orthorhombic Na4ICl3 [No. 63] was studied in DFT (PBE), where its computed smallest direct band-gap energy Eg,dir equals 3.89 eV.
rhombohedral LiSbF6 (lithium antimony hexafluoride) [No. 148] was studied in hybrid DFT (HSE06), where its computed smallest direct band-gap energy Eg,dir equals 7.76 eV.